First-principles data

## MgCdAl2Ga2O8 (Imm2)
PBEsol results
average electron effective mass: 0.29 m_e

## WMo3N4 (P-6m2)
PBEsol results
near-Fermi-level density of states (DOS, window half-width ≈ 0.2 eV): 0.355 states/eV per atom
shear modulus (VRH average): 240.9 GPa
Hill Young's modulus E_H: 599.5 GPa
elastic stiffness coefficient c11: 674.9 GPa
elastic stiffness coefficient c12: 229.8 GPa
elastic stiffness coefficient c13: 227.4 GPa